Within r2SCAN meta-GGA, RhNiSrGe2 (#119) is found to have a partial DOS of Sr 4d states at EF per eV and Sr atom of 0.36, a partial DOS of Ni 3d states at EF per eV and Ni atom of 0.57, a partial DOS of Rh 4d states at EF per eV and Rh atom of 0.63, a partial DOS of Ge 4s states at EF per eV and Ge atom of 0.039 and a partial DOS of Ge 4p states at EF per eV and Ge atom of 0.38.

Within r2SCAN meta-GGA, Ga3CuY3 (#12) is found to have a partial DOS of Y 4d states at EF per eV and Y atom of 0.67, a partial DOS of Cu 3d states at EF per eV and Cu atom of 0.11, a partial DOS of Ga 4s states at EF per eV and Ga atom of 0.016 and a partial DOS of Ga 4p states at EF per eV and Ga atom of 0.28.

AlGa8Ag2 (#12) was studied in r2SCAN meta-GGA, where its partial DOS of Ag 4d states at EF per eV and Ag atom equals 0.057, its partial DOS of Ga 4s states at EF per eV and Ga atom equals 0.080, its partial DOS of Ga 4p states at EF per eV and Ga atom equals 0.27 and its partial DOS of Al 3p states at EF per eV and Al atom equals 0.19.

Co2La5 (#15) was studied in r2SCAN meta-GGA, where its partial DOS of La 5d states at EF per eV and La atom equals 0.72, its partial DOS of La 4f states at EF per eV and La atom equals 0.071 and its partial DOS of Co 3d states at EF per eV and Co atom equals 0.44.

Within r2SCAN meta-GGA, Ga6IrSr (#123) is found to have a partial DOS of Sr 4d states at EF per eV and Sr atom of 0.30, a partial DOS of Ir 5d states at EF per eV and Ir atom of 0.37, a partial DOS of Ga 4s states at EF per eV and Ga atom of 0.035 and a partial DOS of Ga 4p states at EF per eV and Ga atom of 0.28.

AlScY (#63) was studied in r2SCAN meta-GGA, where its partial DOS of Y 4d states at EF per eV and Y atom equals 0.88, its partial DOS of Sc 3d states at EF per eV and Sc atom equals 0.97 and its partial DOS of Al 3p states at EF per eV and Al atom equals 0.32.

BaAu2Zn2In (P-3m1) was studied in r2SCAN meta-GGA, where its partial DOS of Ba 5d states at EF per eV and Ba atom equals 0.74, its partial DOS of Au 5d states at EF per eV and Au atom equals 0.073, its partial DOS of Zn 3d states at EF per eV and Zn atom equals 0.008, its partial DOS of In 5s states at EF per eV and In atom equals 0.055 and its partial DOS of In 5p states at EF per eV and In atom equals 0.65.

Within r2SCAN meta-GGA, Al2Pd2Sr3 (#57) is found to have a partial DOS of Sr 4d states at EF per eV and Sr atom of 0.45, a partial DOS of Pd 4d states at EF per eV and Pd atom of 0.15 and a partial DOS of Al 3p states at EF per eV and Al atom of 1.04.